DFT results

- AgCuInGaTe4 (space group I-4): derived from AMSET without the carriers' screening of phonons (r2SCAN's bands fitted to HSE06's, with spin-orbit coupling), and from the phonons' Boltzmann equation (r2SCAN+rVV10) ZT at optimal n-type doping (T = 300 K, calculated κ_L) 0.05
- CuPt-ordered In0.5Ga0.5P: derived from AMSET without the carriers' screening of phonons (r2SCAN's bands fitted to HSE06's, with spin-orbit coupling), and from the phonons' Boltzmann equation (r2SCAN) ZT at optimal n-type doping (T = 300 K, calculated κ_L) 0.00
- In4Se2S (space group Pnnm), temperature: 300: derived from AMSET without the carriers' screening of phonons (r2SCAN's bands fitted to HSE06's, with spin-orbit coupling), and from the phonons' Boltzmann equation (r2SCAN+rVV10) ZT at optimal n-type doping (T = 300 K, calculated κ_L) 0.16
- ordered Sn0.5Ge0.5Te (space group P2_1/m): derived from AMSET without the carriers' screening of phonons (r2SCAN's bands fitted to HSE06's, with spin-orbit coupling), and from the phonons' Boltzmann equation (r2SCAN+rVV10) ZT at optimal n-type doping (T = 300 K, calculated κ_L) 0.29